{"compound": "Hg₅CdS₂Se₄", "space_group": "P1", "method": "r²SCAN", "average bond length from Hg to its 4 closest atoms [Å]": 2.647}
{"compound": "Ga₄Se₃S", "space_group": "Pmc2₁", "system": "two-dimensional crystal, 1 layer thick", "method": "r2SCAN+D3(BJ)", "remark": "doubtful", "ionization potential (IP) [eV]": 6.18}
{"compound": "CaMo2O4", "space_group": "Imma", "system": "Cr substituting for Mo, 1 in 8", "method": "GAM", "total magnetization of the cell [μB]": 0.000, "highest spin moment of any atom [μB]": 2.932}
{"compound": "W4Ag", "space_group": "I4/m", "system": "Au substituting for Ag, 1 in 5", "method": "rMS-RPBEl", "remark": "doubtful: it includes the strain energy of another functional's geometry", "substitution energy E_sub [eV]": -0.77}
{"compound": "Ru₃Ta₅", "space_group": "P4/mmm", "system": "hafnium on the tantalum site (HfTa) (site 3 of 3), 1-in-20 replacement", "method": "BEEF-vdW", "density of states within about 0.4 eV of the Fermi energy [states/eV per atom]": 0.908}
{"compound": "Sn₂Ge₃Se₄Te (010) surface", "space_group": "Cm", "system": "thickness t = 8.2 Å", "method": "r²SCAN", "ionization potential (IP) [eV]": 4.79}
{"compound": "AgGaS2", "space_group": "Pna21", "system": "(010) surface, 4.0 Å film", "method": "GAM", "ionization potential (IP) [eV]": 6.19}
{"compound": "La8Al2Ge", "space_group": "C2/m", "system": "(001) surface, 13.4 Å film", "method": "r²SCAN", "workfunction [eV]": 2.70}
{"compound": "InCoTi₂", "space_group": "P-1", "method": "BEEF-vdW", "density of states within about 0.4 eV of the Fermi energy [states/eV per atom]": 0.901}
{"compound": "MgIn8", "system": "(001) film, about 10 Å thick", "method": "HSE06", "workfunction [eV]": 3.92}
{"compound": "Pt₅MoV₄", "space_group": "P4/mmm", "system": "gold on the platinum site (Au_Pt) (site 2 of 3), Au doping level: 20%", "method": "SCAN+rVV10", "density of states within about 0.4 eV of the Fermi energy [states/eV per atom]": 0.699}
{"compound": "ZnCuRh₂Sc₄", "space_group": "R-3m", "system": "neutral scandium monovacancy (VSc) (8-fold site), 32-atom simulation cell, with respect to the elemental phases", "method": "HSE06", "remark": "doubtful: it includes the strain energy of another functional's geometry", "defect formation energy [eV]": 2.27}
{"compound": "AlB2-type magnesium diboride", "system": "nickel on the magnesium site (NiMg), 1-in-8 replacement", "method": "MACE-MPA-0 (machine-learned potential)", "substitution energy E_sub [eV]": 0.34}
{"compound": "SnAuHf₄N₂", "space_group": "P-6m2", "method": "GGA-PBEsol", "density of states within about 0.2 eV of the Fermi energy [states/eV per atom]": 0.369, "Voigt–Reuss–Hill shear modulus [GPa]": 88.78, "isotropic Young's modulus in the Voigt–Reuss–Hill (VRH) scheme [GPa]": 228.3, "C11 [GPa]": 278.7, "C12 [GPa]": 108.8, "C13 [GPa]": 132.3}
{"compound": "SnO₂ (tin dioxide)", "space_group": "Pnma", "system": "(001)-oriented surface, thickness t = 11.3 Å", "measured": "SnO2 (P42/mnm): electron affinity 4.5 eV", "method": "HSE06", "CBM depth below vacuum [eV]": 6.20}
{"compound": "In6AlSb7", "space_group": "Imm2", "system": "neutral Al-on-Sb antisite (site 4 of 4), 28-atom cell, from the pure elements", "method": "PET-OMat-S (machine-learned potential)", "defect formation energy [eV]": 1.76}
{"compound": "Zr3InCN", "space_group": "P-3m1", "method": "GGA-PBEsol", "density of states within about 0.4 eV of the Fermi energy [states/eV per atom]": 0.363}
{"compound": "NbZrNO₃ (100) surface", "space_group": "P2₁", "system": "thickness t = 5.0 Å", "method": "WC", "remark": "doubtful: it includes the strain energy of another functional's geometry", "γ_surf [J/m²]": 1.23}
{"compound": "RuCr₈", "space_group": "I4/mmm", "system": "neutral carbon in an interstitial position (Cᵢ), 27-atom supercell", "method": "r²SCAN", "density of states within about 0.4 eV of the Fermi energy [states/eV per atom]": 0.900}
{"compound": "IrFr₃F₆ (110) surface", "space_group": "Fm-3m", "system": "thickness t = 13.6 Å", "method": "r²SCAN", "remark": "doubtful: the cells may differ in a second way, such as a distortion that only some of them made, so their differences needn't come from the stated change", "γ_surf [J/m²]": 0.20}
{"compound": "Al₁₀Cu₂MoW₃", "space_group": "P4/mmm", "system": "zinc on the aluminum site (ZnAl) (next to 6 Al, 2 Cu, 1 Mo and 3 W), 1-in-20 replacement", "method": "GGA-PBEsol", "density of states within about 0.4 eV of the Fermi energy [states/eV per atom]": 0.201}
{"compound": "TiAl (titanium aluminide)", "space_group": "Pmma", "system": "(010)-oriented surface, thickness t = 5.8 Å", "method": "r2SCAN+D3(BJ)-ATM", "density of states within about 0.2 eV of the Fermi energy [states/eV per atom]": 1.330}
{"compound": "InTl₂YBr₆", "space_group": "R3", "system": "lead on the indium site (PbIn), 1-in-4 replacement", "method": "BEEF-vdW", "remark": "doubtful: it includes the strain energy of another functional's geometry", "substitution energy E_sub [eV]": 1.20}
{"compound": "CrTl₂AgCl₆ (010) surface", "space_group": "C2/m", "system": "thickness t = 10.3 Å", "method": "r²SCAN", "CBM depth below vacuum [eV]": 4.92}
{"compound": "Al₃AgNiPt", "space_group": "P3m1", "system": "neutral silver self-interstitial (Agᵢ), 24-atom supercell", "method": "GGA-PBEsol", "remark": "doubtful: a label or description may not fit the structure that was computed", "density of states within about 0.4 eV of the Fermi energy [states/eV per atom]": 0.359}
{"compound": "PtAg2Cu3", "space_group": "Pmmm", "method": "EAM (force field)", "mean atomic volume [Å³/atom]": 14.2}
{"compound": "BN", "space_group": "F-43m", "measured": "band gap 6.0 eV (cubic (zincblende), indirect)", "method": "optPBE-vdW", "calculated largest gap near EF [eV]": 4.675, "calculated HOMO-LUMO gap [eV]": 4.675}
{"compound": "Pt₄Rh", "space_group": "R-3m", "method": "PET-OMAD-S (machine-learned potential)", "mean atomic volume [Å³/atom]": 14.7}
{"compound": "La₄CaTe₅", "space_group": "I4/m", "method": "r2SCAN+D3(BJ)-ATM", "density of states within about 0.4 eV of the Fermi energy [states/eV per atom]": 0.582}
{"compound": "Sn₅S₆Se₄", "system": "two-dimensional crystal", "method": "EV93", "CBM depth below vacuum [eV]": 4.61}
{"compound": "RbSb₂Se₄", "space_group": "P-1", "method": "HSE06", "calculated band gap [eV]": 1.85}
{"compound": "Co₂Ge (dicobalt germanide)", "space_group": "P4/nmm", "system": "indium on the germanium site (InGe), 1-in-8 replacement", "method": "PBEsol+DMFT", "largest persistent d-electron local moment in the paramagnet [μB]": 0.544, "largest instantaneous d-shell magnetic moment [μB]": 1.487}